Simulation summary

Within PBEsol, BaAlAuGa2 (Imm2) is found to have a N(E) within ~0.2 eV of E_F of 0.411 states/eV per atom, a Hill shear modulus of 34.26 GPa, an E_Hill of 87.64 GPa, a free-carrier plasma energy averaged over all directions of 5.071 eV, a direction-averaged ρλ of 14.11 10⁻¹⁶ Ω m² and a Poisson's ratio (Voigt–Reuss–Hill average) of 0.279.
SrNiAgGa (R3m) was studied in MACE-MPA-0 (machine-learned potential), where its Hill shear modulus equals 21.63 GPa, its E_Hill equals 56.50 GPa, its single-crystal elastic constant C11 equals 95.50 GPa, its single-crystal elastic constant C12 equals 42.72 GPa, its single-crystal elastic constant C13 equals 26.90 GPa and its single-crystal elastic constant C33 equals 65.93 GPa.
NaScBi2O6 (R3) (+3% biaxial strain in the (0001) plane, other dimensions held) was studied in r2SCAN+D3(BJ) (remark: without LO-TO splitting), where its highest optical phonon frequency at Γ equals 531 cm^-1.
Within Hartree-Fock, Ga3AlAs2Sb2 (R3m) (+2% uniaxial strain along [1-100]) is found to have a volume of 27 A^3/atom.
Within TPSSh, RbPBr6 (C2/m) (+3% biaxial strain in the (001) plane) is found to have a calculated E_g (direct) of 1.555 eV.
Within EV93, Li2CaGeSe2S2 (Fmm2) is found to have a directionally averaged hole effective mass (harmonic mean) of 0.752 m_0.
Sc2InAlGa2N6 (Pm) was studied in G0W0+BSE, where its index of refraction at 589 nm (excitons included) equals 2.933.
Within r2SCAN+SOC, CrC (Fm-3m) (+1.6% biaxial strain in the (110) plane, other dimensions held) is found to have a N(E) within ~0.2 eV of E_F of 0.410 states/eV per atom, a largest single-site spin moment (m_max) of 2.241 Bohr magnetons and a highest atom-resolved orbital moment m_L in absolute value of 0.022 Bohr magnetons.